Calculated properties

The etch step (*Si)2(*SiCl)Si• + CH3Cl(g) → (*Si)2(*SiCl)SiCl + CH3(g) (the dangling bond taking Cl from CH3Cl) on Si(100)-(2×1), with one Cl on each dimer atom (1.18 nm² cell) was studied in HSE06-D3(BJ)//r²SCAN+rVV10 with a ωB97M-V cluster correction (remark: not checked against measurements), where its adsorption energy before reaction (negative if bound) equals -0.29 eV, its reaction energy (from the separated reactants to the separated products) equals -0.51 eV, its reaction energy (from the separated reactants to the adsorbed products, before desorption) equals -0.62 eV and its desorption energy of the gaseous product equals 0.11 eV.
Within rev-vdW-DF2//r²SCAN+rVV10, the etch step (*O)SiF3 + HF(g) → *OH + SiF4(g) (HF breaking the last Si-O back bond; once the site has reacted with 1 HF) on amorphous SiO2 with 4.1 F per nm² (at the Si that starts bonded to F at 1.56, F at 1.57, F at 1.57 and O at 1.61 Å, whose 1.61 Å bond breaks, 1.45 nm² cell) (remark: not checked against measurements; one patch of a glass that a learned potential made; one site of one small amorphous model; the surface is metastable, as it has a lower form) is found to have an adsorption energy before reaction (negative if bound) of -0.20 eV, a reaction energy (from the separated reactants to the separated products) of -0.30 eV, a reaction energy (from the separated reactants to the adsorbed products, before desorption) of -0.44 eV and a desorption energy of the gaseous product of 0.14 eV.
Within rev-vdW-DF2//r²SCAN+rVV10, the reaction SiH3CH3(g) → SiH2CH3* + H* (dissociative adsorption; SiH2CH3 goes to the Ge atom and H to the Si atom) at two neighbouring rebonded atoms at a step's foot (bare Si and bare Ge) on otherwise hydrogen-covered silicon (001)-(2×1) surface with SB steps in the rebonded configuration (4.73 nm² slab cell) (remark: not checked against measurements) is found to have an adsorption energy before reaction (negative if bound) of -0.72 eV and a reaction energy (from the separated reactants to the product) of -2.27 eV.
The etch step (*N)2(*NH)Si(SH) + H2O(g) → (*N)2Si(OH)(SH)···*NH2 (H2O adding across the Si-N back bond (to *NH)) on NH2/NH-terminated β-Si3N4(0001) (6.0 NH2/nm², 6.0 NH/nm²) (periodic slab with a lateral area of 1.50 nm²) was studied in rev-vdW-DF2//r²SCAN+rVV10 (remark: not checked against measurements), where its adsorption energy before reaction (negative if bound) equals -0.40 eV and its reaction energy (from the separated reactants to the product) equals 0.71 eV.
Within r²SCAN+rVV10, the etch step *Ti + *NH2 + HF(g) → *Ti-F + NH3(g) (HF turning NH2 into NH3; once the site has reacted with 1 HF) on TiN(111), with a full layer of NH in the places of the next N (0.93 nm² cell) (remark: not checked against measurements) is found to have an adsorption energy before reaction (negative if bound) of -0.54 eV, a reaction energy (from the separated reactants to the separated products) of 0.45 eV, a reaction energy (from the separated reactants to the separated products, at the best site found) of -1.41 eV and a reaction energy (from the separated reactants to the adsorbed products, before desorption) of -0.62 eV.